Computed values

We ran PBEsol on HSE06 geometries on Sr substituting for Al in wurtzite aluminum nitride (charge +2, spin 3/2, about Cs symmetry, nucleus: Al with 4 N at 1.85 to 1.92 Å, 1.92 Å from the atom with the most spin, mean of 2 alike) (remark: the ground state is unsure) and found that its ²⁷Al C_Q is 6.00 MHz and its N↑ − N↓ in the atom's Voronoi cell is -0.001 electrons.